Hf2InN (P63/mmc): theory against experiment

Lattice constant c. In the lab it is 14.74 Å (Cr2AlC type). Calculations give 14.77 Å with r2SCAN meta-GGA.